Within rev-vdW-DF2, the reaction Al(C2H5)2Cl* → Al(C2H5)Cl* + C2H5* on Al/Ni-terminated NiAl(110) (remark: this method puts whole depositions too far uphill) is found to have a reaction energy (each species adsorbed separately) of 0.06 eV.

Within r2SCAN + Landauer transport, the bcc Mo(001) / bcc W(001) junction (listed from the bottom up, strained by up to 0.3%, close-packed rows parallel) (remark: this method missed its lab check; an idealized interface; it has moments that may be an artifact) is found to have a specific resistance of 0.250 fΩ m², a mean electron reflection probability (incident from the lower Mo) of 33.8 %, a mean electron reflection probability (incident from the upper W) of 7.15 % and a Landauer conductance per area of 0.8190 ×10¹⁵ S/m².

Within RPBE on rescaled r2SCAN geometries, the Mo_Cu + C_i defect complex in copper (Cu) (Fm-3m, no. 225) (108-site supercell) (remark: not checked against measurements; only an order of magnitude, with no vibrational entropy) is found to have a log10 of the equilibrium pairing constant (the pairs' concentration over the product of the lone atoms', all per host atom, in dilute solution at 100 °C) of 18.9 and a log10 of the equilibrium pairing constant (the pairs' concentration over the product of the lone atoms', all per host atom, in dilute solution at 400 °C) of 10.8.

Within r2SCAN on r2SCAN+rVV10 geometries, one He atom in amorphous Zr2Al2O7 (at one cell's lowest site, centred 2.19 Å from the nearest atom of the undisturbed glass, closest contact He to O 2.30 Å) (remark: not checked against measurements; a learned potential made the glass) is found to have a solution energy (from the free gas, negative if bound) of 0.56 eV.

one Ti atom on free-standing monolayer 1H-WSe2 with two Se vacancies, one in each face and as close as they can be was studied in rev-vdW-DF2 on r2SCAN+rVV10 geometries (remark: not checked against measurements; leaving the opening costs more), where its barrier to pass through the sheet from where it lands equals 2.37 eV.

the acid dissociation C2HO4⁻ ⇌ C2O4²⁻ + H⁺ in aqueous solution (ligand, in any protonation state: oxalate) was studied in r2SCAN-D4/SMD//B3LYP-D4 with 12 explicit outer waters (remark: the method's mean absolute error on like measurements is 2.0 log units), where its pKa at 25 °C equals 3.2.

the gas-phase reaction SiI(NMe2)3 → Si(NMe2)3 + I was studied in ωB97M-V//PBE0-D3(BJ), where its bond dissociation enthalpy at 298 K equals 343.7 kJ/mol, its Gibbs energy of reaction at 298 K and 1 bar equals 299 kJ/mol, its Gibbs energy of reaction at 500 K and 1 bar equals 269 kJ/mol and its Gibbs energy of reaction at 700 K and 1 bar equals 239 kJ/mol.

Within r2SCAN on HSE06 geometries, interstitial H in HfZrO4 (Pc) (polar orthorhombic phase, Hf and Zr in alternate (001) planes, charge 0, spin 1/2, about C1 symmetry, nucleus: Zr with 7 O at 2.03 to 2.29 Å, 3.55 Å from the atom with the most spin) (remark: this charge is never the stable one) is found to have a net spin on the atom (in its Voronoi cell) of 0.009 electrons.

Within DFT (LDA), wurtzite-type AlN with gallium substituted on 16.7% and yttrium on 16.7% of the cation sites (stress-free, one quasi-random Al32Ga8Y8N48 cell) is found to have a static permittivity perpendicular to c (at fixed strain) of 9.84 and a static permittivity along c (at fixed strain) of 11.92.

Within harmonic transition-state theory on rev-vdW-DF2, the reaction SiH3* → SiH2* + H* on Ru(10-11) (remark: this method missed its lab check on barriers) is found to have a log10 of the backward rate constant in s⁻¹ (300 °C, per site at unit coverages) of 10.4.

an O vacancy containing two H atoms in an a-InGaZnO4 model cooled at 270 K/ps (mean over sites) was studied in DFT-HSE06 (remark: a learned potential made the glass; not checked against measurements), where its lowest single-hop barrier (charge 0, H moves among the metals) equals 0.92 eV and its lowest single-hop barrier (charge 0, from two H on metals to one H on metal and a hydroxyl) equals 1.33 eV.

Within HSE06 on r2SCAN geometries, an O atom (bonded to 4 In and 1 Zn; 3.89 Å from the defect) at interstitial H (charge -1; as H on metal; nearest metals Zn at 1.6 Å, In at 2.0 Å, Zn at 2.8 Å, Zn at 3.5 Å and Zn at 3.6 Å) in amorphous In-Ga-Zn-O (In:Ga:Zn = 2:1:2) (remark: such values missed their lab check; a learned potential made the glass; usually not the lowest form at this charge; the sign means little, as η is near 1) is found to have a quadrupole coupling C_Q of ¹⁷O of -1.33 MHz.

Within ωB97M-V//ωB97X-D3(BJ), the dissociative attachment of a free electron to IrHF2 (gas phase, products IrHF⁻ and F) (remark: not checked against measurements) is found to have a thermochemical threshold energy at 0 K of 2.12 eV.

A self-supporting film (orientation (110), thickness 0.63 nm) of rhodium aluminide (RhAl) (Pm-3m, no. 221) (3 atomic layers) was studied in DFT-r2SCAN, where its relaxed interlayer spacing (layers 1 and 2 from the top) equals 2.079 Å and its relaxed interlayer spacing (layers 2 and 3 from the top) equals 2.079 Å.

wurtzite AlN with Sc on 33.3% of the cation sites ((0001) film at -3% biaxial strain, one quasi-random Al32Sc16N48 cell) was studied in r2SCAN+rVV10, where its density equals 3.483 g/cm³, its effective polar phonon frequency (perpendicular to c) equals 638 cm-1 and its effective polar phonon frequency (along c) equals 557 cm-1.

Within DD-PBE0 on HSE06 geometries, the vacancy-vacancy pair (V(Ge)–V(Si)) in zinc blende SiGe (an ordered alloy, charge -2, spin 1, about Cs symmetry, nucleus: Si with 4 Ge at 2.40 to 2.42 Å, 2.42 Å from the atom with the most spin, mean of 2 alike) (remark: the isotropic part lacks core polarization) is found to have an isotropic ²⁹Si hyperfine coupling a of -9.43 MHz and an axial ²⁹Si hyperfine coupling b (A∥ = a + 2b) of -2.37 MHz.